1. LiSr2Cu3Se4 (Pmc21), H in an interstitial position: r²SCAN+rVV10, against HSE06's band edges defect's deepest level, from the nearer band edge 0.84 eV, defect's donor level, below the conduction-band bottom 1.51 eV, defect's acceptor level, above the valence-band top 1.08 eV
2. KSmSe2 (R-3m), H in an interstitial position: r²SCAN+rVV10, against HSE06's band edges (remark: 4f levels left out) defect's deepest level, from the nearer band edge 1.12 eV, defect's donor level, below the conduction-band bottom 1.12 eV, interstitial hydrogen's acceptor level above the valence-band top 1.50 eV